Calculations on Cu2ZnGeTe4 [I-4] with r2SCAN+rVV10 yield a volume of 26.8 Å³/atom.
Calculations on langasite-type CTGS (carriers: holes) with hybrid DFT (HSE06) yield a hole mass in HSE06, in the lightest direction of 3.87 mₑ, a hole mass in HSE06, in the heaviest direction of 16 mₑ, an assured density-of-states mass of the holes in HSE06 of 7.37 mₑ, a complexity factor of the holes in HSE06 of 1.8, an assured complexity factor of the holes in HSE06 of 1.4 and a least vertical distance from the holes' band to the next, near its edge, in HSE06 of 0.01 eV.
With rev-vdW-DF2, we obtain for Pb2Se3 [P-3m1] a volume of 28.0 Å³/atom.
With HSE06, on the structure from r2SCANh, we obtain for Bi12TiO20 [I23] an electronic permittivity in HSE06 of 5.36.
Calculations on Y6RhS5 [C2/m] with phonons alone in r2SCAN, at 300 K yield a mean free path of electrons at 300 K in r2SCAN of 3.0 nm.
Calculations on a (021)-oriented Na3HgF7 surface [Cm] with DFT (r2SCAN) (remark: may be polar) yield a surface energy of 0.32 J/m2.
Calculations on a (110) slab of CaGa2O4 (calcium gallate) [Pna2_1] with DFT (r2SCAN) yield an ionization energy of 6.09 eV.
With r2SCANh, we obtain for CdAl4P4Se [Cm] (remark: without LO-TO splitting) a highest zone-center phonon frequency of 465 cm-1.